Computed values

Compound	Symmetry	Case	Functional	Remark	Result
silicon carbide	P63mc, no. 186	C interstitial at the Si core of the vacancy-type Frank partial, 4H polytype, Burgers vector 1/4[0001], line along ⟨11-20⟩, fault plane (0001), lowest core structure found, one defect per 12.3 Å of line	r²SCAN	this method missed its lab check in Si; may include the metastable core's own relaxation	Eb to the dislocation (q = 0, Eb > 0 attractive) 5.61 eV; Eb to the dislocation (q = +2, Eb > 0 attractive) 5.28 eV; Eb to the dislocation (q = +1, Eb > 0 attractive) 4.96 eV; Eb to the dislocation (q = -1, Eb > 0 attractive) 6.31 eV
gallium(III) arsenide	F-43m, no. 216	Be interstitial at the Ga-core 90° Shockley partial dislocation, Burgers vector 1/6⟨112⟩, line along ⟨110⟩, glide plane (111), core structure: glide set, with the double-period reconstruction, one defect per 16.0 Å of line	r²SCAN	this method missed its lab check in Si; includes the potential of a charged line, which depends on the cell	dislocation binding energy for a Fermi level 0.21 eV above the valence band maximum, positive if attractive 1.44 eV; dislocation binding energy for a Fermi level 0.82 eV above the valence band maximum, positive if attractive 1.29 eV